First-principles data

Crystal	Space group	Method	Cell volume per atom [A^3/atom]
triclinic As4 S7	P1̄, no. 2	rVV10	24.7
Hg3STe2	Cc	r2SCAN meta-GGA	32.0